Calculated properties

Al5 As1 P4 in I-4m2, #119, [100] axis strained uniaxially by -2.4% by ωB97X (remark: doubtful: the k-mesh, or the interpolation on it, may be too coarse) -> computed minimum direct band gap 7.724 eV
Al3 As3 In2 P2 in Imm2, #44, at 4 GPa by r²SCANh -> computed minimum direct band gap 2.072 eV